1. Mg3Zn2O5 [Immm], (010) facet, film thickness 6.4 Å: r²SCAN E_surf 0.99 J m-2
2. CaGa3Si [I4mm], (100) surface, 6.8 Å film: PET-OMat-S (machine-learned potential) E_surf 0.47 J m-2
3. aluminium phosphate [I-4], (100) facet, film thickness 5.1 Å: PBE (remark: doubtful: it includes the strain energy of another functional's geometry) E_surf 0.55 J m-2
4. PtCu2Al2 [C2/m], (001) facet, film thickness 13.4 Å: PBEsol (remark: doubtful: it includes the strain energy of another functional's geometry) E_surf 1.65 J m-2
5. MnP [Pnma], (100) surface, 10.3 Å film: PBEsol E_surf 2.90 J m-2
6. CoNiGe2 [Pmn21], (010) facet, film thickness 10.7 Å: r²SCAN E_surf 2.39 J m-2
7. In2GaAsSb2 [Imm2], (010) surface, 6.7 Å film: PET-OMAD-S+D3(BJ) (machine-learned potential) E_surf 0.71 J m-2
8. La4BiSb [I4mm], (100) facet, film thickness 7.0 Å: SevenNet-0 (machine-learned potential) E_surf 0.50 J m-2
9. Ag2HgSiTe4 [I-42m], (100) surface, 9.4 Å film: PBEsol E_surf 0.42 J m-2
10. hcp rhenium [P63/mmc], (11-20) facet, film thickness 4.1 Å: r²SCAN (remark: doubtful: it includes the strain energy of another functional's geometry) E_surf 3.49 J m-2
11. CdZnSeTe [P3m1], (11-20) facet, film thickness 6.5 Å: PBE+D3(BJ) (remark: doubtful: it includes the strain energy of another functional's geometry) E_surf 0.41 J m-2
12. beta-Sn [I41/amd], (100) surface, 14.5 Å film: r²SCAN+SOC (remark: doubtful: it includes the strain energy of another functional's geometry) E_surf 0.48 J m-2; vs measured: Sn (I41/amd): mean surface energy 0.673 J/m² (at melting point, in vacuum, zero creep)
13. NiPt [P-6m2], (11-20) surface, 9.5 Å film: PBE E_surf 1.83 J m-2
14. AgCuS [Cmcm], (010) surface, 13.4 Å film: PET-MAD-S 1.6 (machine-learned potential) E_surf 0.45 J m-2
15. GdB12 [Fm-3m], (001) surface, 11.2 Å film: PBEsol E_surf 3.85 J m-2
16. FePtNi [P3m1], (11-20) surface, 6.6 Å film: r²SCAN (remark: doubtful: it includes the strain energy of another functional's geometry) E_surf 2.07 J m-2
17. LiMg2Pt [Fm-3m], (110) facet, film thickness 6.8 Å: r²SCAN (remark: doubtful: it includes the strain energy of another functional's geometry) E_surf 1.11 J m-2
18. disilicon dinitride oxide [Cmc21], (110) facet, film thickness 9.4 Å: CHGNet 0.3.0 (machine-learned potential) E_surf 1.58 J m-2
19. zinc-blende MgSe [F-43m], (110) surface, 10.5 Å film: PBEsol+D3 (remark: doubtful: it includes the strain energy of another functional's geometry) E_surf 0.71 J m-2
20. MgCdZn2O4 [P3m1], (11-20) facet, film thickness 6.6 Å: PBEsol E_surf 0.94 J m-2
21. TaNbC2 [P-6m2], (11-20) facet, film thickness 6.1 Å: PET-OMat-S (machine-learned potential) E_surf 2.27 J m-2
22. β-mercuric sulfide, (110) facet, film thickness 8.3 Å: PBEsol E_surf 0.22 J m-2
23. TaCu [R-3m], (10-10) facet, film thickness 4.8 Å: PET-OMAD-S (machine-learned potential) E_surf 1.96 J m-2
24. CoNi [P4/mmm], (110) facet, film thickness 6.9 Å: LDA (VWN) (remark: doubtful: it includes the strain energy of another functional's geometry) E_surf 3.06 J m-2
25. cubic titanium monocarbide, (110) facet, film thickness 19.9 Å: PBE E_surf 3.62 J m-2; vs measured: TiC (Fm-3m): mean surface energy 1.19 J/m² (polycrystal)
26. In2B [Pnnm], (001) surface, 7.6 Å film: PBE+D4 (remark: doubtful: it includes the strain energy of another functional's geometry) E_surf 0.91 J m-2
27. Cu [Fm-3m], (111) surface, 12.6 Å film: PBE E_surf 1.30 J m-2; vs measured: Cu (Fm-3m): mean surface energy 1.72 J/m² (polycrystal)
28. cesium hexafluorozirconate [P-3m1], (10-10) facet, film thickness 10.7 Å: LDA E_surf 0.24 J m-2
29. dinickel boride [I4/mcm], (101) facet, film thickness 6.5 Å: PBE E_surf 2.24 J m-2
30. GaAlS3 [C2/m], (001) facet, film thickness 6.8 Å: AM05 (remark: doubtful: it includes the strain energy of another functional's geometry) E_surf 0.66 J m-2
31. InAl2As3 [Imm2], (010) surface, 12.4 Å film: PBEsol+D3(BJ) (remark: doubtful: it includes the strain energy of another functional's geometry) E_surf 1.04 J m-2
32. InGaSb2 [Cm], (010) facet, film thickness 11.6 Å: PBEsol (remark: doubtful: it includes the strain energy of another functional's geometry) E_surf 0.44 J m-2